ordered Sn₀.₁₂₅Ge₀.₁₂₅Si₀.₇₅ [Pm] / DFT (PBE) (remark: doubtful: it includes the strain energy of another functional's geometry) / formation energy: 0.1 eV per atom
TiVSi₂ [Cmmm] / DFT (PBE) / formation energy: -0.4 eV per atom
Ba₂AlPSe₆ [P4/mmm] / DFT (PBE) / formation energy: -0.9 eV per atom
OsMnCoSi [F-43m] / r2SCAN meta-GGA / formation energy: -0.4 eV per atom